Computed values

TASK on r2SCAN geometries predicts that 4H-SiC (P63mc) with As on 2.78% of the C sites (1.3×10²¹ cm⁻³) (periodic array of neutral dopants, site beside 4 Si (hexagonal), at the undoped r2SCAN lattice, site symmetry 3m, no spin-orbit coupling) (remark: not checked against measurements; another form is close in energy, and other methods may prefer it) has an E<sub>F</sub> − E<sub>C</sub> of 0.377 eV. transition-state theory on optB88-vdW//r2SCAN+rVV10 gives RuO4 adsorbed on a full inhibitor layer of trimethoxy(propyl)silane (bound by Si(nPr)(OMe)3 → SiC6H15O3* + ½ H2; 1.9 per nm²), less one molecule per cell, on bare Ru(0001) slab (simulation cell cross-section 1.57 nm²) (remark: not checked against measurements; its electronic state is in doubt; with estimated vibrations) an Arrhenius activation energy for molecular desorption (250 °C) of 4.33 eV, a log10 of the molecular desorption rate constant in s⁻¹ at 150 °C of -33.9, a log10 of the molecular desorption rate constant in s⁻¹ at 250 °C of -24.0 and a log10 of the molecular desorption rate constant in s⁻¹ at 350 °C of -17.3.